Calculated properties

## Cd$_2$ZnS$_3$ (cadmium zinc sulfide) (space group C2), (100) facet, 18.0 Å film
r2SCAN results
mean distance to the nearest neighbour: 2.397 Å
distance between the film's outermost nuclei: 16.53 Å
shortest distance between two atoms: 2.256 Å

## Ti-Ta-Ru compound TiTaRu$_2$ (space group P4/mmm), (110) facet, 6.5 Å film
PBEsol results
mean distance to the nearest neighbour: 2.628 Å
distance between the film's outermost nuclei: 4.462 Å
shortest distance between two atoms: 2.575 Å

## Fe3CoNi2 (space group C2/m), (010) surface, 5.4 Å film
PBE results
mean distance to the nearest neighbour: 2.411 Å
distance between the film's outermost nuclei: 3.648 Å
shortest distance between two atoms: 2.352 Å

## KCl (potassium chloride), film with its surfaces parallel to the (110) planes, about 9 Å thick, with Rb for the outermost K
PBEsol results
mean distance to the nearest neighbour: 3.090 Å
height between the outermost atoms: 6.694 Å
distance from a replaced site to the nearest atom of the rest of the film: 3.109 Å

## NiTeSe (11$\bar{2}$0) surface (space group P3m1), 3.7 Å film
r2SCAN results
mean distance to the nearest neighbour: 2.363 Å
distance between the film's outermost nuclei: 2.007 Å
shortest distance between two atoms: 2.344 Å

## CsLiTeO$_4$ (100) surface (space group I$\bar{4}$), 6.0 Å film
PBE results
mean distance to the nearest neighbour: 1.977 Å
distance between the film's outermost nuclei: 4.428 Å
shortest distance between two atoms: 1.827 Å

## HfZrSn$_4$S$_{12}$ (hafnium zirconium tin sulfide), nanosheet
PBE results
mean distance to the nearest neighbour: 2.574 Å
height between the outermost atoms: 2.971 Å
lattice constant a: 7.361 Å
lattice constant b: 9.816 Å
mean distance from Hf to its 6 nearest neighbours: 2.574 Å
mean distance from Zr to its 6 nearest neighbours: 2.590 Å

## PbSnSeTe (11$\bar{2}$0) surface (space group R3m), 8.9 Å film
PBE results
mean distance to the nearest neighbour: 2.871 Å
distance between the film's outermost nuclei: 6.947 Å
shortest distance between two atoms: 2.779 Å

## WZ AlAs (11$\bar{2}$0) surface, 6.0 Å film
PBEsol results
mean distance to the nearest neighbour: 2.434 Å
distance between the film's outermost nuclei: 4.441 Å
shortest distance between two atoms: 2.410 Å

## ScTaO$_4$ (scandium tantalum oxide) (space group C2/m), (001) facet, 6.5 Å film
PBEsol results
mean distance to the nearest neighbour: 1.925 Å
distance between the film's outermost nuclei: 4.819 Å
shortest distance between two atoms: 1.821 Å

## Ga2AlAs3 (space group Imm2), (100) surface, 6.1 Å film
PBE results
mean distance to the nearest neighbour: 2.479 Å
distance between the film's outermost nuclei: 4.555 Å
shortest distance between two atoms: 2.458 Å

## In$_3$GaS$_4$ (indium gallium sulfide), nanosheet
PBEsol results
mean distance to the nearest neighbour: 2.447 Å
height between the outermost atoms: 5.147 Å
lattice constant a: 3.764 Å
lattice constant b: 6.534 Å
mean distance from In to its 4 nearest neighbours: 2.558 Å
mean distance from Ga to its 4 nearest neighbours: 2.436 Å

## CuInS$_2$ (copper indium sulfide) (space group P3m1), (11$\bar{2}$0) facet, 3.9 Å film
PBE results
mean distance to the nearest neighbour: 2.302 Å
distance between the film's outermost nuclei: 2.501 Å
shortest distance between two atoms: 2.235 Å

## Sn$_2$Pt$_2$S$_3$Se$_5$ (space group Pm), nanosheet, 2 layers
rVV10 results
mean distance to the nearest neighbour: 2.545 Å
height between the outermost atoms: 9.157 Å
mean spacing of the layers: 5.780 Å

## HfSiO$_4$ (100) surface (space group I$\bar{4}$m2), 3.7 Å film
PBE results
mean distance to the nearest neighbour: 1.773 Å
distance between the film's outermost nuclei: 2.584 Å
shortest distance between two atoms: 1.683 Å

## In, (100) film, about 8 Å thick, with Ag for the outermost In
PBEsol results
mean distance to the nearest neighbour: 2.795 Å
height between the outermost atoms: 5.506 Å
distance from a replaced site to the nearest atom of the rest of the film: 2.753 Å